| Compound | Space group | Method | V/N [Å³/atom] |
|---|---|---|---|
| PaBiRa2O6 | I4/m | r2SCAN | 18 |
| PbZnY | P6_3/mmc | r2SCAN | 24 |